Calculated properties

compound & system & theory & remark & result \\
\hline
a-SiO2 slab with 4.1 surface OH per nm² & reaction OH* + Si(OH)(OtBu)3 → C12H27O4Si* + H2O (Si(OH)(OtBu)3 = tris(tert-butoxy)(hydroxy)silane) at a full inhibitor layer of (dimethylamino)trimethylsilane (bound by SiMe3(NMe2) + H* → SiC3H9* + C2H7N; 2.8 per nm²), less one molecule per cell,, 1.45 nm² cell, gas at 10 Pa & transition-state theory on ωB97M-V//r²SCAN+rVV10 & not checked against measurements; one patch of a glass that a learned potential made; the slab has a lower form; with estimated vibrations & lg(r_net / s⁻¹) per site, competing pathways excluded, T = 150 °C -9.4; lg(r_net / s⁻¹) per site, competing pathways excluded, T = 250 °C -8.2; lg(r_net / s⁻¹) per site, competing pathways excluded, T = 350 °C -7.4 \\
a-HfO2 slab with 6.7 surface OH per nm² & tetrakis(ethylmethylamido)hafnium adsorbed on a full inhibitor layer of acetic acid (bound by AcOH + OH* → C2H3O2* + H2O; 6.7 per nm²), 1.19 nm² cell & r²SCAN+rVV10 & not checked against measurements; one patch of a glass that a learned potential made & molecular E_ads, negative for exothermic adsorption -0.99 eV \\
clean W(110) & reaction [C4H9S]* + MoOCl4 → Cl* + [C4H9S]MoOCl3* at a full inhibitor layer of butanethiol (bound by BuSH → C4H9S* + ½ H2; 6.1 per nm²), 1.48 nm² cell & rev-vdW-DF2//r²SCAN+rVV10 & not checked against measurements & reaction energy before product desorption, relative to the separated reactants -0.13 eV; ΔE_rxn (separated reactants → separated products) 1.98 eV \\
Ru(0001) at full monolayer H* coverage on fcc sites & reaction Hf(NMe2)4 → C8H23HfN4* + H* (by C-H scission; Hf(NMe2)4 = tetrakis(dimethylamido)hafnium), 1.01 nm² cell & RPBE//r²SCAN+rVV10 & r2SCAN+rVV10 missed its lab check on barriers; from a constrained structure, not a true saddle & activation energy from the adsorbed state 0.49 eV; ΔE_TS (vs. separated reactants) 1.80 eV \\
clean TiN(100) & reaction [C3H5O]* + Ru(EtCp)2 → EtCp* + [C3H5O]Ru(EtCp)* (Ru(EtCp)2 = bis(ethylcyclopentadienyl)ruthenium) at a full inhibitor layer of acetone (bound by acetone → C3H5O* + ½ H2; 3.4 per nm²), 1.78 nm² cell, gas at 10 Pa & transition-state theory on optB88-vdW//r²SCAN+rVV10 & not checked against measurements; from a constrained structure, not a true saddle; with estimated vibrations & Arrhenius activation energy of the surface reaction starting from the adsorbed state at 250 °C 4.71 eV; log10 k_fwd (k_fwd in s⁻¹, adsorbed reactant) at 250 °C -31.9; log10 of the fraction of impinging molecules that react at 250 °C -42.7 \\